Calculated properties

When a near-interfacial (V_O + 2 F) defect in the a-Al2O3/bixbyite In2O3(001) heterostructure (5.2 Å into the a-Al2O3 from interface 1) is calculated with r²SCAN (remark: one site in one model; a nearby site is lower; a lower state of another sort isn't counted; a lower structure may be missing; not checked against measurements), the binding energy (positive if bound) relative to 2 free F atoms (Fermi level at the VBM of bixbyite In2O3) is 7.76 eV, the binding energy (positive if bound) relative to 2 free F atoms (Fermi level at mid-gap of bixbyite In2O3) is 9.43 eV and the binding energy (positive if bound) relative to 2 free F atoms (Fermi level at the CBM of bixbyite In2O3) is 11.09 eV. We ran ωB97M-V//ωB97X-D3(BJ) on the gas-phase dissociation Ge(vinyl)4⁺ (rearranged) → Ge(vinyl)3⁺ + C2H3 (remark: not checked against measurements) and found that its D(0 K) is 1.72 eV. We ran PBEsol molecular dynamics on one impact of a neutral 15 eV Ar atom on MoS2 (monolayer) (incident along the normal, on a line that passes 1.44 Å from S at the top and 1.89 Å from S at the top, slab at 0 K) (remark: not checked against measurements; one trajectory, not a mean) and found that its exit energy of the reflected Ar is 5.04 eV and its E_f/E_i of the scattered Ar is 33.6 %. When the WBr5* + H* -> WBr4* + HBr* step on the Si-terminated tetragonal WSi2(112) slab is calculated with r2SCAN+rVV10//rev-vdW-DF2 (remark: this method puts whole depositions too far uphill; the surface itself rearranges), the surface reaction energy ΔE, each adsorbate in its own cell is 1.66 eV.